Calculated properties

compound  space group  case  method  remark  result  expt.
zinc-blende CdTe  F-43m  temperature: 300  r2SCAN meta-GGA  -  largest principal value of the r2SCAN BTE lattice thermal conductivity tensor at 300 K 6.18 W/(m K); isotopically pure average lattice thermal conductivity at 300 K (r2SCAN, BTE) 6.31 W/(m K); 4-phonon to total scattering rate ratio for heat-carrying modes (phonon BTE, r2SCAN, 300 K) 29.3 %; mean free path above which phonons carry half of the heat at 300 K (Boltzmann transport, r²SCAN) 186.6 nm; κ_lat along the a axis at 300 K from the phonon Boltzmann equation in r2SCAN 6.18 W/(m K); κL along b at 300 K (r2SCAN, phonon BTE) 6.18 W/(m K)  thermal conductivity 0.06 W/(cm K), or 6 W/(m K) (300 K)
CsPt₄O₈ (cesium platinum oxide)  C2/m  -  HSE06 hybrid DFT  -  phonon mean free path at 50% cumulative lattice thermal conductivity at 300 K (BTE, HSE06) 68.7 nm; relative weight of the four-phonon channel in the scattering of phonons that carry heat, from HSE06-based Boltzmann transport at 300 K 8.0 %; HSE06 gain in phonon thermal conductivity at 300 K on removing isotope scattering 2.2 %  -
hexagonal FeInO₃  P6₃/mmc  -  HSE06 hybrid DFT  -  calculated energy gap 3.1 eV  -
Mg3SbN  Pm-3m  -  an independent-particle absorption spectrum (r2SCAN+rVV10, shifted to G0W0's gap)  -  static birefringence Δn (IPA) 0.000; spread in the absorption edge across light polarizations 0.00 eV; static refractive index in the independent-particle approximation 3.08; independent-particle electronic dielectric constant 9.51; calculated absorption onset relative to the band gap 0.11 eV  -
Ca₂Mn₃O₈ (calcium manganese oxide)  C2/m  -  r2SCAN meta-GGA  without scattering by spins  κ_lat along the a axis at 300 K from the phonon Boltzmann equation in r2SCAN 12.29 W/(m K); κL along b at 300 K (r2SCAN, phonon BTE) 16.76 W/(m K); κL along c at 300 K (r2SCAN-BTE) 19.34 W/(m K); isotopically pure average lattice thermal conductivity at 300 K (r2SCAN, BTE) 16.15 W/(m K); largest principal value of the r2SCAN BTE lattice thermal conductivity tensor at 300 K 19.45 W/(m K)  -
IrIn  Pm-3m  (211) surface  r2SCAN meta-GGA  -  E_surf 1.3 J m-2  -
Sc₄GeTe₄  P4₁  -  r2SCAN+rVV10  -  bulk modulus 53 GPa  -
Li2SbF5  Cm  -  r2SCAN, without spin-orbit coupling, averaged at 300 K, over all directions  -  average hole effective mass 2.73 m_e  -